First-principles data

Calculations on the amorphous phase of Ru80P20 (spin-unpolarized, bonds defined by d ≤ r_cov(A) + r_cov(B) + 0.45 Å) with r²SCAN (remark: a learned potential made the glass) yield a mean number of Ru neighbours of P of 8.18, a mean number of P neighbours of Ru of 2.05 and a mean number of Ru neighbours of Ru of 10.20.